Computed values

compound, symmetry, method, remark, result, measured
Li6Np2O7, P-1, r²SCAN, -, energy above hull 32 meV/atom; cohesive energy 5.17 eV/atom; density 5.65 g/cm³; formation energy with spin-orbit coupling -2.633 eV/atom, -
Na2MgCoF7, Imma, r2SCAN+U, -, nearest neighbours (Co–F) 1.92 Å; nearest neighbours (Mg–F) 1.92 Å; nearest neighbours (Na–F) 2.21 Å, -
LiTl3V2Cl9, C2/m, r2SCAN+U shifted to the HSE06 gap, -, calculated onset above band gap 0.05 eV; onset of direct absorption at 10 per μm 0.69 eV; direct absorption at 589 nm 0.00 per μm; efficiency of an ideal solar cell 0.5 μm thick by direct absorption 6.3 %, -
KTaO3, Pm-3m, r²SCAN, -, bulk over shear modulus 1.55; longitudinal sound speed 7.46 km/s; transverse sound speed 4.40 km/s; mean sound speed 4.87 km/s; Debye temperature 621 K; minimum lattice thermal conductivity 1.7 W/(m K), "Debye temperature = 594 K (cubic perovskite, from elastic constants)"
BaCu6Si2, P4/mmm, r²SCAN, -, interband ε2 (0.5 eV) 61; interband ε2 (0.75 eV) 37; interband ε2 (1 eV) 26; interband ε2 (1.25 eV) 21; interband ε2 (1.5 eV) 20; interband ε2 (2 eV) 13, -
ordered In0.5Al0.5CrO3, R3, r2SCAN+U, -, electron mass (in the ab plane) 2.1 m_e; electron mass (along c) 3.0 m_e, -
YBiCr2O6, R3, HSE, -, sizes of the largest moments within atomic spheres (Cr) 2.42 μB, -
RhPt8Al2, C2/m, r²SCAN, -, states at the Fermi level per eV per atom of its element (Rh 4d) 1.65; states at the Fermi level per eV per atom of its element (Pt 5d) 0.84; states at the Fermi level per eV per atom of its element (Al 3p) 0.15, -
SrNiGe, Pnma, r²SCAN, "metallic, and in good metals electrons carry most of the heat", electronic thermal conductivity by Wiedemann Franz at 300 K 12 W/(m K); bulk over shear modulus 1.83; longitudinal sound speed 4.08 km/s; transverse sound speed 2.30 km/s; mean sound speed 2.56 km/s; Debye temperature 269 K; minimum lattice thermal conductivity 0.61 W/(m K), -
ReO3-type ScF3, -, r2SCAN+SOC, -, valence split off energy 0.032 eV; valence spin splitting 0.00 meV; valence spin splitting coefficient α 0.00 eV Å; conduction split off energy 0.022 eV; conduction spin splitting 0.00 meV, -
TaNi2Sb2, Pnma, r2SCAN+rVV10, -, "electrons per atom (filled shells, Sb 5p) 3.3; band centre from the Fermi level (filled shells, Sb 5p) -3.09 eV", -
Sc6As3Se2S, C2/m, r²SCAN, -, states at the Fermi level per eV per atom of its element (Sc 3d) 0.69; states at the Fermi level per eV per atom of its element (As 4s) 0.004; states at the Fermi level per eV per atom of its element (As 4p) 0.062; states at the Fermi level per eV per atom of its element (Se 4p) 0.069; states at the Fermi level per eV per atom of its element (S 3p) 0.055, -